Simulation summary

CuCl(110) surface, reaction Cu(DME)* + Cl* → Cu vacancy + CuCl(DME)(g) (DME = 1,2-dimethoxyethane) at a top Cu atom (originally bonded to 3 Cl), cell area 1.60 nm² by HSE06-D3(BJ)//r²SCAN+rVV10 (remark: not checked against measurements; the whole slab distorted, so it may not be the real surface) → desorption energy of the etch product 2.33 eV
initially adsorbate-free β-Si3N4(0001) surface in a rearranged configuration, carrying adsorbed Cl at 9.3/nm², cell area 1.50 nm² by rev-vdW-DF2//r²SCAN+rVV10 (remark: a rebuilt layer, which a real surface needn't reach) → shift of the vacuum level from the unmodified surface (against the potential deep in the slab) 0.40 eV